| Compound | Symmetry | Case | Functional | Remark | Result |
|---|---|---|---|---|---|
| ordered ScTe₀.₅Se₀.₅ | P-6m2 | ε_[0001] = +4.5%, uniaxial | DFT-HSE06 | - | density of states within about 0.2 eV of the Fermi level 0.593 states/eV per atom; mean Fermi velocity 3.552 10⁵ m/s |
| Hf₂VS₃Se₃ | R3 | - | DFT-HSE06 | - | density of states within about 0.2 eV of the Fermi level 0.262 states/eV per atom; spin polarisation near the Fermi level 56.42 %; largest spin moment on one atom 1.597 μB |
| Ti₃Ru intermetallic | Immm | under biaxial strain of -2% in the (001) plane | DFT (LDA) | - | density of states within about 0.2 eV of the Fermi level 1.139 states/eV per atom; mean Fermi velocity 2.686 10⁵ m/s |
| AuAsTe₄ | C2/m | - | DFT-PBEsol | - | density of states within about 0.2 eV of the Fermi level 0.482 states/eV per atom |
| niobium sulfide (Nb₂S) | P4/nmm | ε_[110] = +2%, uniaxial | r2SCAN+rVV10 | - | density of states within about 0.2 eV of the Fermi level 0.622 states/eV per atom; energy relative to the unstrained cell 5.655 meV/atom; uniaxial stress, positive in tension 5.238 GPa |
| MgCu₅ intermetallic | P-62m | - | r2SCAN+D3(BJ) | - | density of states within about 0.2 eV of the Fermi level 0.283 states/eV per atom |
| LaAuSi | I-4m2 | - | DFT-PBEsol | - | density of states within about 0.2 eV of the Fermi level 0.687 states/eV per atom; shear modulus (Hill average) 32.99 GPa; Young's modulus (Hill average) 89.07 GPa; elastic constant C11 120.1 GPa; elastic constant C12 89.63 GPa; elastic constant C13 74.88 GPa |
| palladium molybdenum selenide (Pd₃MoSe₅) | R3 | - | optB86b-vdW | - | density of states within about 0.2 eV of the Fermi level 0.528 states/eV per atom |
| AgInGa₂ intermetallic | Pmm2 | - | DFT-PBEsol | doubtful | density of states within about 0.2 eV of the Fermi level 0.416 states/eV per atom; mean Fermi velocity 9.038 10⁵ m/s |
| Sc3Ni2Zn | P4/mmm | -1.2% biaxial strain in the (100) plane | BLYP | - | density of states within about 0.2 eV of the Fermi level 0.693 states/eV per atom; energy relative to the unstrained cell 2.377 meV/atom; mean in-plane stress, positive in tension -1.738 GPa |
| CuGeSiP3 | Cm | - | r2SCAN+rVV10 | - | density of states within about 0.2 eV of the Fermi level 0.050 states/eV per atom |
| AgSeF₆ | Fm-3m | - | DFT (LDA) | - | density of states within about 0.2 eV of the Fermi level 0.153 states/eV per atom; shear modulus (Hill average) 17.63 GPa; Young's modulus (Hill average) 49.10 GPa; elastic constant C11 167.7 GPa; elastic constant C12 29.92 GPa; elastic constant C44 3.48 GPa |
| ScNb2Zn | P4/mmm | - | optB86b-vdW | - | density of states within about 0.2 eV of the Fermi level 1.108 states/eV per atom |
| Hf₂VMo₂ intermetallic | R-3m | ε_[11-20] = +3.6%, uniaxial | r2SCAN+rVV10 | - | density of states within about 0.2 eV of the Fermi level 1.016 states/eV per atom |
| WTa2VC3 | R3m | - | vdW-DF-cx | - | density of states within about 0.2 eV of the Fermi level 0.427 states/eV per atom |
| Hf₂TiSe₃Te₃ | P3m1 | ε_[11-20] = +3%, uniaxial | r2SCAN+D3(BJ) | - | density of states within about 0.2 eV of the Fermi level 0.200 states/eV per atom; energy relative to the unstrained cell 6.313 meV/atom; uniaxial stress, positive in tension 2.545 GPa |
| Mg₃Cu₂In intermetallic | P4/mmm | lattice fixed to that of Mg₃Au₂In | DFT-r2SCAN | - | density of states within about 0.2 eV of the Fermi level 0.302 states/eV per atom |
| strontium gold antimonide (Sr₂AuSb) | P4/mmm | - | HISS+SOC | - | density of states within about 0.2 eV of the Fermi level 0.248 states/eV per atom; mean Fermi velocity 7.454 10⁵ m/s |
| zirconium palladium silicide (ZrPdSi) | P-62m | - | DFT (LDA) | - | density of states within about 0.2 eV of the Fermi level 0.447 states/eV per atom |
| yttrium manganese silicide (YMnSi) | P4/nmm | lattice fixed to that of LaMnSi | rVV10 | - | density of states within about 0.2 eV of the Fermi level 0.664 states/eV per atom; spin polarisation near the Fermi level -53.51 %; largest spin moment on one atom 2.026 μB |
| V₂Ru₃Ir₃ intermetallic | P-6m2 | - | AM05 | - | density of states within about 0.2 eV of the Fermi level 1.183 states/eV per atom |
| Ga₂Al₃PBi₄ | R3m | - | HISS | - | density of states within about 0.2 eV of the Fermi level 0.020 states/eV per atom |
| AgYScAl intermetallic | F-43m | lattice fixed to that of MgYScAl | rSCAN | - | density of states within about 0.2 eV of the Fermi level 0.656 states/eV per atom; mean Fermi velocity 3.291 10⁵ m/s |
| InAsSnS | R3m | lattice fixed to that of InSbSnS | DFT-PBEsol | - | density of states within about 0.2 eV of the Fermi level 0.185 states/eV per atom; mean Fermi velocity 4.803 10⁵ m/s |